Calculated properties

r2SCAN run on Hf4CN [Imma, orthorhombic] finished: formation energy from the elements = -1.03 eV per atom
r2SCAN run on CaAc2RhO6 [P2_1/c, monoclinic] finished: absolute local spin moment on Rh including SOC = 0.54 Bohr magnetons, net spin moment μS from a spin-orbit calculation = 0.98 μB per formula unit
r2SCAN shifted to the HSE06 gap run on LiBeH3 [P-1, triclinic] finished: n(0) = 1.74, optical permittivity ε_opt = 3.02, optical constant n at 589 nm = 1.77, static electronic birefringence = 0.031, Δn(589 nm) = 0.035, V-number = 32
r2SCAN run on rock-salt SnAs [Fm-3m] finished: Im ε_inter at ħω = 3 eV = 14, Im ε_inter at ħω = 5 eV = 2.0